Within r2SCAN+rVV10, beryllium incorporated on the germanium sublattice (Be_Ge) in cristobalite-like GeSe2 (space group I-42d, #122) is found to have a distance from the Be atom to its nearest neighbour, Se (charge 0) of 2.12 Å, a displacement of the Be atom from the lattice site (charge 0) of 0.67 Å, a distance from the Be atom to its nearest neighbour, Se (charge -1) of 2.18 Å, a displacement of the Be atom from the lattice site (charge -1) of 0.27 Å, a distance from the Be atom to its nearest neighbour, Se (charge -2) of 2.21 Å and a displacement of the Be atom from the lattice site (charge -2) of 0.00 Å.
Within r2SCAN meta-GGA, beryllium incorporated on the magnesium sublattice (Be_Mg) in cubic ordered Mg0.125Zn0.875Se (space group F-43m, #216) (atomically ordered alloy) is found to have a distance from the Be atom to its nearest neighbour, Se (charge 0) of 2.28 Å and a displacement of the Be atom from the lattice site (charge 0) of 0.00 Å.